Computed values

| crystal | symmetry | case | method | remark | result | observed |
|---|---|---|---|---|---|---|
| Cd2O4SnZn | Amm2 | under 8 GPa | PBE+D3(BJ) | - | average volume per atom 12.8 Å^3/atom | - |
| Co3Fe | Pmm2 | -3% biaxial strain parallel to (010) | LDA | - | average DOS within approximately ±0.2 eV of the Fermi level 1.085 states/eV per atom; Fermi-surface average of vF 2.371 10⁵ m/s; DOS spin polarization near EF -70.38 %; maximum spin magnetic moment on a single atom 2.551 μ_B | - |
| Mo8N5 | P-4m2 | in the unit cell of Ti8N5 | r2SCAN | - | average DOS within approximately ±0.4 eV of the Fermi level 0.558 states/eV per atom | - |
| Ge2HfMgO5 | P3m1 | under 0.5 GPa | r2SCAN+rVV10 | - | calculated minimum direct band gap 1.479 eV | - |
| CoCuNb6 | Pm-3 | -1.6% axial strain in the [001] direction | r2SCAN | - | average DOS within approximately ±0.2 eV of the Fermi level 0.864 states/eV per atom; energy relative to the unstrained structure 4.473 meV/atom; uniaxial tensile stress (negative in compression) -5.430 GPa | - |
| Cd3ZnS4 | P-43m | at 1.5 GPa | LDA | doubtful | relative permittivity εr (electronic contribution, averaged over directions) 6.489 | - |
| InGaS2 | R3m | - | HSE06@PBE | - | calculated minimum direct band gap 1.716 eV | - |
| HT-clinoenstatite magnesium metasilicate | - | - | PBE0@PBE | - | calculated bandgap energy 7.12 eV | MgSiO3 (enstatite, Pbca): band gap = 8.8 eV (300 K, normal-incidence specular reflectance) |